Simulation summary

According to r2SCAN+rVV10, the reaction RuCpEt(CO)2 → C9H9O2Ru* + H* (by C-H scission; RuCpEt(CO)2 = dicarbonyl(cyclopentadienyl)(ethyl)ruthenium) at a full inhibitor layer of acetic acid (bound by AcOH → C2H3O2* + ½ H2; 7.6 per nm²), less one molecule per cell, on Ru(0001) (clean surface) (1.57 nm² supercell) has a q_Bader of the reacting Ru atom at the transition state of 0.08 e, a q_Bader of the reacting C atom at the transition state of -0.12 e and a q_Bader of the reacting H atom at the transition state of -0.20 e.